As measured, Pt (Fm-3m) has a C44 of 76.5 GPa (fcc), a Poisson's ratio of 0.39 (fcc, 293 K), a longitudinal speed of sound of 4.15 km/s, a transverse speed of sound of 1.747 km/s (cubic, 0 K) and a Debye temperature of 225 K (fcc, 298 K). Calculations on face-centered cubic platinum with r2SCAN yield an elastic constant C44 of 60.45 GPa, a Poisson's ratio (Hill average) of 0.408, a longitudinal speed of sound in a polycrystal of 4.033 km/s, a transverse speed of sound in a polycrystal of 1.587 km/s and an elastic Debye temperature of 215.6 K.

With PET-OMAD-S (machine-learned potential), we obtain for TaNbN2 (space group P-6m2) an elastic constant C44 of 202.0 GPa, a Poisson's ratio (Hill average) of 0.254, a longitudinal speed of sound in a polycrystal of 6.742 km/s, a transverse speed of sound in a polycrystal of 3.874 km/s and an elastic Debye temperature of 586.1 K.

With MACE-MPA-0 (machine-learned potential), we obtain for VTiN$_2$ (space group P$\bar{3}$m1) an elastic constant C44 of 134.6 GPa, a Poisson's ratio (Hill average) of 0.297, a longitudinal speed of sound in a polycrystal of 9.267 km/s, a transverse speed of sound in a polycrystal of 4.979 km/s and an elastic Debye temperature of 787.2 K.

With MACE-MPA-0 (machine-learned potential), we obtain for PtCoSi4 (space group R-3m) an elastic constant C44 of 44.00 GPa, a Poisson's ratio (Hill average) of 0.380, a longitudinal speed of sound in a polycrystal of 5.652 km/s, a transverse speed of sound in a polycrystal of 2.489 km/s and an elastic Debye temperature of 342.2 K.

Calculations on Hf4WSi5 (space group R-3m) with MACE-MPA-0 (machine-learned potential) yield an elastic constant C44 of 98.02 GPa, a Poisson's ratio (Hill average) of 0.328, a longitudinal speed of sound in a polycrystal of 4.354 km/s, a transverse speed of sound in a polycrystal of 2.202 km/s and an elastic Debye temperature of 279.1 K.

Calculations on Rb$_4$PtPd (space group R$\bar{3}$m) (on the lattice of K4PtPd) with PET-OMat-S (machine-learned potential) yield an elastic constant C44 of 6.27 GPa, a Poisson's ratio (Hill average) of 0.393, a longitudinal speed of sound in a polycrystal of 2.301 km/s, a transverse speed of sound in a polycrystal of 0.965 km/s and an elastic Debye temperature of 95.88 K.

Calculations on yttrium antimonide (space group Fm$\bar{3}$m) (on the lattice of YAs) with LDA yield an elastic constant C44 of 20.52 GPa.

Calculations on NaLi$_2$CuHfSe$_4$ (space group P$\bar{4}$2m) with PET-OMat-S (machine-learned potential) yield an elastic constant C44 of 5.33 GPa.

Experiment gives MnH2O2 (P-3m1) an ordered moment of 4.9 μB (trigonal, for Mn, 4.2 K). With r2SCAN+rVV10, we obtain for brucite-type MnH₂O₂ (remark: not the ground state) an elastic constant C44 of 28.84 GPa, a largest spin moment on one atom of 4.566 μB and a Poisson's ratio (Hill average) of 0.256.

Calculations on defect chalcopyrite cadmium gallium selenide with PET-OMAD-S (machine-learned potential) yield an elastic constant C44 of 28.68 GPa, a Poisson's ratio (Hill average) of 0.264, a longitudinal speed of sound in a polycrystal of 3.412 km/s, a transverse speed of sound in a polycrystal of 1.932 km/s and an elastic Debye temperature of 217.9 K.

Calculations on Ti$_2$NbN$_3$ (space group P$\bar{3}$m1) with SevenNet-l3i5 (machine-learned potential) yield an elastic constant C44 of 141.3 GPa, a Poisson's ratio (Hill average) of 0.320, a longitudinal speed of sound in a polycrystal of 8.311 km/s, a transverse speed of sound in a polycrystal of 4.279 km/s and an elastic Debye temperature of 660.6 K.

Calculations on HfV$_2$Nb$_2$N$_5$ (space group R3m) with PET-MAD-S 1.6 (machine-learned potential) yield an elastic constant C44 of 148.6 GPa, a Poisson's ratio (Hill average) of 0.323, a longitudinal speed of sound in a polycrystal of 6.674 km/s, a transverse speed of sound in a polycrystal of 3.410 km/s and an elastic Debye temperature of 524.9 K.